First-principles data

r²SCAN gives the iron nickel arsenide FeNi3As2 [P-1, triclinic] a nearest neighbours (Ni–As) of 2.31 Å and a nearest neighbours (Fe–Fe) of 2.38 Å.
r2SCAN+rVV10 predicts that C12H10MnN2O6 [C2/c, monoclinic] has a bulk over shear modulus of 1.93, a longitudinal sound speed of 4.58 km/s, a transverse sound speed of 2.54 km/s, a mean sound speed of 2.83 km/s, a Debye temperature of 403 K and a minimum lattice thermal conductivity of 1.2 W/(m K).
r2SCAN+rVV10 shifted to the HSE06 gap gives ZrIBr2 [Ama2, orthorhombic] an onset of direct absorption at 10 per μm of 0.96 eV and an efficiency of an ideal solar cell 0.5 μm thick by direct absorption of 20.1 %.
r²SCAN predicts that the platinum gallium germanide Pt2GaGe [Pmmn, orthorhombic] has a unscreened plasma energy of free electrons of 7.33 eV, a least unscreened plasma energy over polarisations of 5.89 eV, a lowest plasmon of 17.79 eV, a plasmonic quality −ε1/ε2 at 633 nm of 0.68, a sunlight absorbed by an opaque piece of 33 % and a daylight through a 10 nm film of 37 %.
r²SCAN predicts that the Rh-Pt-Cu compound Rh4Pt3Cu [C2/m, monoclinic] has a formation energy of 0.0 eV/atom.
r2SCAN+rVV10 gives Cs5PtSb2 [R-3m] an electrons per atom (filled shells, Sb 5p) of 4.4 and a band centre from the Fermi level (filled shells, Sb 5p) of -1.35 eV.
r²SCAN predicts that the Ho-Pt compound HoPt [Pnma, orthorhombic] has an interband ε2 (0.5 eV) of 39, an interband ε2 (0.75 eV) of 35, an interband ε2 (1 eV) of 36, an interband ε2 (1.25 eV) of 30, an interband ε2 (1.5 eV) of 20 and an interband ε2 (2 eV) of 13.
r2SCAN+rVV10 predicts that the barium erbium copper selenide BaErCuSe3 [Cmcm, orthorhombic] has a field gradient Vzz (Ba) of -1.32 ×10²¹ V/m², a field gradient's asymmetry (Ba) of 0.89, a quadrupole coupling size (Ba) of 7.56 MHz, a highest NQR line (Ba) of 4.25 MHz, a field gradient Vzz (Cu) of -0.95 ×10²¹ V/m² and a field gradient's asymmetry (Cu) of 0.75.
r2SCAN+rVV10 predicts that the cesium copper chloride CsCuCl6 [P-1, triclinic] has a formation energy of -1.0 eV/atom.
r²SCAN predicts that the yttrium molybdenum nitride YMoN2 [Pnma, orthorhombic] has an interband ε2 (0.5 eV) of 10, an interband ε2 (0.75 eV) of 11, an interband ε2 (1 eV) of 13, an interband ε2 (1.25 eV) of 14, an interband ε2 (1.5 eV) of 12 and an interband ε2 (2 eV) of 10.
r²SCAN gives the calcium yttrium silver selenide CaYAgSe3 [Cmcm, orthorhombic] an electron density of states mass of 1.0 m_e, an effective density of conduction states at 300 K of 2.6e+19 per cm³, a distance to the next conduction band of 0.13 eV, a hole mass of 0.75 m_e, a hole density of states mass of 0.94 m_e and an effective density of valence states at 300 K of 2.3e+19 per cm³.
r²SCAN gives the lithium copper bromide Li2CuBr4 [C2/m, monoclinic] a net magnetic moment of 0.0 μB/atom.
r²SCAN predicts that the Y-Rh-In compound Y6RhIn2 [P-62m, hexagonal] has a calculated band gap of 0.0 eV.
r²SCAN predicts that CoIr2Te6 [C2/m] has a states at Fermi level with spin-orbit coupling of 0.27 per eV per atom.
r²SCAN predicts that LaCo3 [Pmmn] has a plasma frequency of 2.07 eV, a rms Fermi velocity of 2.34 ×10⁵ m/s, a resistivity times mean free path of 31.4 ×10⁻¹⁶ Ω m², a lowest plasma frequency of 1.20 eV, a highest plasma frequency of 2.66 eV and a resistivity times mean free path along best axis of 23.4 ×10⁻¹⁶ Ω m².
r²SCAN gives Y2SiO4(CO3) [P-1, triclinic] a bulk modulus of 138 GPa.